DFT-r2SCAN run on Cr2Ir2Ni (C2/m, no. 12) finished: minimum chromium–iridium bond distance d_min = 2.55 Å, minimum nickel–iridium bond distance d_min = 2.60 Å